Calculated properties

HfZrO$_{4}$ (space group P2$_{1}$), Ag dopant on a Hf site (Ag$_\text{Hf}$), alloy with an ordered atomic arrangement
functional: r2SCAN with HSE06 band edges
remark: such peaks were too low in GaN
luminescence band maximum for radiative capture of a hole by the defect with charge -3: 2.07 eV

orthorhombic YF$_{3}$ (space group Pnma), Br dopant on a F site (Br$_\text{F}$), Wyckoff position 4c, coordinated by 3 Y and 8 F at 2.63 Å on average
functional: r2SCAN with HSE06 band edges
remark: such peaks were too low in GaN
peak emission energy E$_{em}$ for electron capture at charge +1 (if radiative): 6.26 eV

tetragonal Al$_{2}$SbAs (space group P$\bar{4}$m2), P dopant on an Al site (P$_\text{Al}$), alloy with an ordered atomic arrangement
functional: r2SCAN+rVV10 with HSE06 band edges
remark: such peaks were too low in GaN
luminescence band maximum for radiative capture of a hole by the defect with charge 0: 0.55 eV

zinc-blende AlP (space group F-43m), Ba on Al's site
functional: r2SCAN with HSE06 band edges
remark: such peaks were too low in GaN; this method missed its lab check on levels
luminescence band maximum for radiative capture of a hole by the defect with charge -1: 1.13 eV

2H-MoSe$_{2}$, I dopant on a Se site (I$_\text{Se}$)
functional: r2SCAN+rVV10 with HSE06 band edges
remark: not converged with the cell's size; such peaks were too low in GaN; this method missed its lab check on levels
luminescence band maximum for radiative capture of a hole by the defect with charge 0: 1.01 eV

ferroelectric LiNbO$_{3}$ (space group R3c), Fe dopant on a Nb site (Fe$_\text{Nb}$)
functional: r2SCAN with HSE06 band edges
remark: such peaks were too low in GaN; this method missed its lab check on levels
peak emission energy E$_{em}$ for electron capture at charge 0 (if radiative): 1.68 eV

MgZnSe2 (space group P-4m2), interstitial Pt, an ordered alloy
functional: r2SCAN+rVV10 with HSE06 band edges
remark: a lower state may be missing; a charge may not be stable; such peaks were too low in GaN
peak emission energy E$_{em}$ for electron capture at charge +1 (if radiative): 1.54 eV

tetragonal ZrO$_{2}$ (space group P4$_{2}$/nmc), Co dopant on a Zr site (Co$_\text{Zr}$)
functional: r2SCAN with HSE06 band edges
remark: such peaks were too low in GaN; this method missed its lab check on levels
peak emission energy E$_{em}$ for electron capture at charge -1 (if radiative): 2.24 eV

monoclinic ScAl$_{7}$N$_{8}$ (space group Cm), Sr dopant on a Sc site (Sr$_\text{Sc}$), alloy with an ordered atomic arrangement
functional: r2SCAN with HSE06 band edges + a polaron self-interaction correction
remark: such peaks were too low in GaN; this method missed its lab check on levels
peak emission energy E$_{em}$ for electron capture at charge 0 (if radiative): 2.63 eV

yttrium aluminum garnet (Y$_{3}$Al$_{5}$O$_{12}$), Fe dopant on an Y site (Fe$_\text{Y}$)
functional: r2SCAN with HSE06 band edges
remark: such peaks were too low in GaN; this method missed its lab check on levels
luminescence band maximum for radiative capture of a hole by the defect with charge -1: 2.51 eV

AlSb, Pt dopant on an Al site (Pt$_\text{Al}$)
functional: r2SCAN+rVV10 with HSE06 band edges
remark: such peaks were too low in GaN
peak emission energy E$_{em}$ for electron capture at charge 0 (if radiative): 0.77 eV

2H-MoS2 (space group P63/mmc), Bi on Mo's site
functional: hybrid DFT (HSE06)
remark: this method missed its lab check on levels
peak emission energy E$_{em}$ for electron capture at charge 0 (if radiative): 0.87 eV

zinc-blende ZnS (space group F-43m), W on Zn's site
functional: r2SCAN with HSE06 band edges
remark: such peaks were too low in GaN
peak emission energy E$_{em}$ for electron capture at charge +2 (if radiative): 1.54 eV

orthorhombic PbZrO$_{3}$, W dopant on a Pb site (W$_\text{Pb}$), at the 4h position with 8 O nearest neighbours, average bond length 2.73 Å
functional: r2SCAN with HSE06 band edges
remark: such peaks were too low in GaN
luminescence band maximum for radiative capture of a hole by the defect with charge +2: 1.24 eV

rhombohedral BaTiO$_{3}$, vanadium dopant on a Ti site
functional: r2SCAN with HSE06 band edges
remark: such peaks were too low in GaN; this method missed its lab check on levels
luminescence band maximum for radiative capture of a hole by the defect with charge 0: 1.46 eV

monoclinic GaAl$_{7}$N$_{8}$ (space group Cm), Nb dopant on an Al site (Nb$_\text{Al}$), ordered compound, not a random alloy, Wyckoff site 4b, 4 × N at d$_{avg}$ = 1.89 Å
functional: r2SCAN with HSE06 band edges
remark: such peaks were too low in GaN
luminescence band maximum for radiative capture of a hole by the defect with charge +1: 2.08 eV